Calculated properties

PBE gives ZrWTi2N4 (P-3m1) an E_form of -1.16 eV/atom.

MS2 predicts that TiNiAl2 (Pmn21) (remark: doubtful: it includes the strain energy of another functional's geometry) has an E_form of -0.41 eV/atom.

PBEsol predicts that pyrochlore Sn₂Ta₂O₇ has an E_form of -2.28 eV/atom.

PBEsol gives SrPCl (I4mm) an E_form of -0.88 eV/atom.

PET-OMat-S (machine-learned potential) predicts that BC₂N (Pmm2) has an E_form of -0.21 eV/atom.

PET-OMat-S (machine-learned potential) predicts that ordered ScSbS₁.₅Te₁.₅ (Cm) has an E_form of -0.76 eV/atom.

LDA predicts that ordered ZnS₀.₆Te₀.₄ (R3m) has an E_form of -0.66 eV/atom.

LDA predicts that Co₄IrSi₁₀ (C2/m) (remark: doubtful: it includes the strain energy of another functional's geometry) has an E_form of -0.57 eV/atom.